Simulation summary

Fe5Hf6Ni [Immm], neutral iron-site vacancy (site 2 of 3), 24-atom cell
functional: hybrid DFT (HSE06)
density of states within about 0.4 eV of the Fermi level: 0.386 states/eV per atom

(1 0 0)-oriented MgS2SeZn2 surface [Imm2], 5.8 Å film
functional: BEEF-vdW
ionization energy: 6.06 eV

AlCu4, thin film exposing the (110) face, about 12 Å thick ({210} on the underlying cubic axes), with Pt for the outermost Cu
functional: hybrid DFT (HSE06)
theoretical band gap: 0.00 eV

Be3SeTe3Zn [Pmm2]
functional: PET-MAD-S 1.6 (machine-learned potential)
formation energy: -0.57 eV/atom

CdHg6S4Se2Te2Zn [Cm]
functional: DFT (r2SCAN)
volume: 28.2 Å³/atom

Al2S5SeZn3 [R3], neutral selenium on the sulfur site (site 1 of 3), 33-atom cell
functional: SCAN0
theoretical widest gap near the Fermi level: 4.482 eV
theoretical gap between filled and empty levels: 4.482 eV

Ba5Bi2P [P-1], carbon at the phosphorus position, 1 in 4
functional: hybrid DFT (HSE06)
substitution energy: 4.77 eV

(11-20)-oriented CdMgTe4Zn2 surface [P3m1], 6.6 Å film
functional: hybrid DFT (HSE06)
theoretical band gap: 2.98 eV

BaSrAu4 [P6/mmm], neutral Sr-on-Ba antisite, 24-atom cell, from the pure elements
functional: MACE-MPA-0 (machine-learned potential)
formation energy: 0.09 eV

Al2In3N3P2 [Cm], zinc at the indium position (site 2 of 3), 1 in 9
functional: hybrid DFT (HSE06)
remark: doubtful: it includes the strain energy of another functional's geometry
substitution energy: 0.33 eV

B3N2P [I-4m2], (100) surface, 6.9 Å film
functional: r2SCAN+D3(BJ)-ATM
surface energy: 1.49 J/m2

Ga8P3As5 [Cm]
functional: hybrid DFT (HSE06)
theoretical widest gap near the Fermi level: 1.868 eV
theoretical gap between filled and empty levels: 1.868 eV

(0 0 1)-oriented AuCoHf2 surface [P21/m], 12.2 Å film
functional: DFT (r2SCAN)
theoretical band gap: 0.00 eV

(11-20)-oriented ScTe surface [P63/mmc], 8.1 Å film
functional: HISS
work function: 3.44 eV

(0 1 0)-oriented Ba2In4IrPd surface [Amm2], 11.3 Å film
functional: r2SCAN+SOC
work function: 3.44 eV

(0 1 0)-oriented AgGaSr2 surface [Amm2], 9.1 Å film
functional: MACE-MPA-0 (machine-learned potential)
surface energy: 0.50 J/m2